Computed values

formula & space group & case & theory & near-Fermi-level density of states (DOS, window half-width ≈ 0.4 eV) [states/eV per atom] \\
\hline
Ge$_{2}$Si$_{3}$C$_{2}$ & Cm & neutral carbon vacancy (site 2 of 4), 42-atom cell & r2SCAN+SOC & 0.135 \\